DFT results

r2SCAN gives interstitial C at the Σ9 (114)[1-10] symmetric tilt grain boundary in bcc Mo (one C atom per 0.21 nm² of boundary, pulled along its normal at 0 K with the lateral lattice held, 36-site bicrystal 4.5 Å across at its narrowest with boundaries 14 Å apart, strain counted from the clean bicrystal's length) a distance between the C-Mo neighbours that the load stretches most (at the highest stress) of 2.69 Å, a radius of the largest void, to the nearest nucleus (at the highest stress) of 2.2 Å and a largest lateral slip between neighbouring atoms (at the highest stress) of 0.2 Å.